DFT results

Q: What does r2SCAN+rVV10 give for Bi₃SbTe₆ (space group #166) (P = 6 GPa)?
A: The V/N is 31 Å³ per atom.

Task: estimate the r2SCAN meta-GGA result for Zr₄C₂SO (space group #166).
Answer: V/N 14 Å³ per atom

Q: What does rev-vdW-DF2 give for TiSn2S2Te2Se2 (space group C2/m) (-3% biaxial strain in the (100) plane)?
A: The N(E) within ~0.2 eV of E_F is 0.410 states/eV per atom and the half-trace of the in-plane stress tensor (compression negative) is -2.084 GPa.

Q: What does HSE06+D3(BJ) give for 6R-TaSe₂ (uniaxial strain ε = -0.5% along [11-20])?
A: The N(E) within ~0.2 eV of E_F is 0.437 states/eV per atom, the strain energy is 0.303 meV atom⁻¹ and the uniaxial stress (tension positive) is -0.856 GPa.

Task: estimate the r2SCAN meta-GGA result for HfZr₂PtAu₂Al₃ (space group #38) (-4.5% biaxial strain in (001), no Poisson relaxation).
Answer: reflectance (589 nm) 51.57 %, real refractive index (589 nm) 3.636, k (589 nm) 2.922, real refractive index (193 nm) 1.966 and k (193 nm) 2.084

Task: estimate the DFT (PBEsol) result for NbMo (space group Cmmm).
Answer: N(E) within ~0.2 eV of E_F 0.600 states/eV per atom, average band velocity magnitude at E_F 7.860 10⁵ m/s and relative energy vs. the Imm2 polymorph 15.87 meV atom⁻¹

Task: estimate the r2SCAN meta-GGA result for ordered Sn₀.₃₇₅Ge₀.₆₂₅ (space group #160).
Answer: lattice constant a 4.250 Å, lattice parameter c 42.07 Å, mass density 5.446 g/cm3 and average nearest-neighbor distance ⟨d_NN⟩ 2.555 Å

Q: What does OFR2 give for MnTl₁₂ (space group #204)?
A: The net spin moment is 0.3 μ_B/atom.

Task: estimate the DFT (PBEsol) result for CsInBiH (space group #156) (+1% isotropic strain within the (0001) plane) (remark: doubtful: the gap is so narrow that the bands may be crossed or inverted).
Answer: calculated smallest direct gap 0.083 eV

Task: estimate the DFT (PBEsol) result for Ga4Al3N7 (space group R3m).
Answer: calculated E_g 1.6 eV

Q: What does r2SCAN meta-GGA give for Ba₂WInO₆ (space group #225)?
A: The enthalpy of formation is -2.6 eV atom⁻¹.

Task: estimate the HSE12s result for CrB-type ScSi (+3% isotropic strain within the (100) plane).
Answer: N(E) within ~0.2 eV of E_F 0.427 states/eV per atom and average band velocity magnitude at E_F 5.617 10⁵ m/s

Task: estimate the MACE-MPA-0 (machine-learned potential) result for Mn₆Fe₃Co₂Ni (space group #8) (Cm-ordered, unlike-pair fraction 33%).
Answer: V/N 11 Å³ per atom

Q: What does r2SCAN meta-GGA give for AuHg₂InS₄ (space group #8)?
A: The enthalpy of formation is -0.3 eV atom⁻¹.

Task: estimate the optB88-vdW result for C2HgN2 (space group I-42d) (+4.5% shear strain between [110] and [001]).
Answer: m_e* 1.36 m_e

Task: estimate the DFT (PBEsol) result for MnFe₅Ga₄ (space group #123) (+1.12% [100]/[001] shear strain) (remark: doubtful).
Answer: largest Fe–ligand distance in the first coordination shell 2.932 Å

Q: What does r2SCAN+D3(BJ) give for C₁₀Br₈N₂ (space group #14) (P = 2 GPa)?
A: The largest N–ligand distance in the first coordination shell is 1.174 Å and the volumetric strain is -12.07 %.

Task: estimate the MACE-MPA-0 (machine-learned potential) result for PuCo₂ (space group #227).
Answer: longitudinal sound speed in the polycrystalline material 3.784 km/s, transverse acoustic velocity v_T in polycrystalline form 1.555 km/s and Debye temperature from elastic constants 212.8 K

Q: What does vdW-DF-cx give for HfZrVTe₆ (space group #8) (NM calculation) (remark: doubtful: it includes the strain energy of another functional's geometry)?
A: The energy difference E − E_FM (reference initialized as FM) is 163.5 meV per V atom.

Task: estimate the PET-OMat-S (machine-learned potential) result for Ni2Cu4Al9 (space group P-3m1).
Answer: V/N 14 Å³ per atom

Task: estimate the HSE06 hybrid DFT result for Ni2CuSn (space group Fm-3m) (+3% uniaxial strain along [110]).
Answer: calculated E_g 0.0 eV

Q: What does DFT (PBEsol) give for ScMn₂P₂ (space group #139)?
A: The mass density is 5.565 g/cm3, the average nearest-neighbor distance ⟨d_NN⟩ is 2.336 Å, the lattice constant a is 3.761 Å, the lattice parameter c is 9.148 Å and the ⟨d_NN⟩ (Sc site, 16-fold coordination) is 2.930 Å.

Q: What does PBE0@PBE give for Al2TaNbO8 (space group Pnc2) (at 12 GPa)?
A: The calculated smallest direct gap is 5.831 eV.

Task: estimate the PET-OMat-S (machine-learned potential) result for ordered Hf₀.₅Ti₁.₅CSe (space group #156).
Answer: lowest q = 0 optical phonon frequency ν_opt (minus sign if imaginary) 98.82 1/cm

Q: What does PET-OMat-S (machine-learned potential) give for VPd₅ (space group #65)?
A: The lowest q = 0 optical phonon frequency ν_opt (minus sign if imaginary) is 113.3 1/cm.

Q: What does TASK give for FeTeCl₇ (space group #1) (P = 8 GPa)?
A: The highest spin magnetic moment among all atomic sites is 3.960 μ_B.

Q: What does HSE06+D3(BJ) give for C₁₄H₁₄N₄Se₆ (space group #2) (remark: doubtful: it includes the strain energy of another functional's geometry)?
A: The enthalpy of formation is 0.1 eV atom⁻¹.

Q: What does HSE06 hybrid DFT give for Zr₅Zn₂Al (space group #139)?
A: The N(E) within ~0.2 eV of E_F is 0.720 states/eV per atom, the Voigt–Reuss–Hill shear modulus is 38.45 GPa, the Young's modulus (Voigt–Reuss–Hill average) is 102.4 GPa, the stiffness matrix element C11 is 149.0 GPa, the stiffness matrix element C12 is 72.07 GPa and the stiffness matrix element C13 is 89.90 GPa.

Q: What does MACE-MPA-0 (machine-learned potential) give for Sc₄PtNi₂Ga (space group #166)?
A: The enthalpy of formation is -0.7 eV atom⁻¹.

Q: What does r2SCAN meta-GGA give for GaBAs₂ (space group #8)?
A: The V/N is 18 Å³ per atom.

Task: estimate the HSE06 hybrid DFT result for MnFeCo₂Pd₆ (space group #11) (fixed MnFeCo₂Ni₆ cell).
Answer: net spin moment 1.3 μ_B/atom

Q: What does CHGNet 0.3.0 (machine-learned potential) give for W4BC (space group P2/c) (-0.75% biaxial strain in the (100) plane)?
A: The V/N is 13 Å³ per atom.